First-principles data

NiNbVO6 in P1 was studied in SevenNet-l3i5 (machine-learned potential) (remark: doubtful), where its lowest optical phonon at the zone centre (negative if imaginary) equals 84.24 cm⁻¹.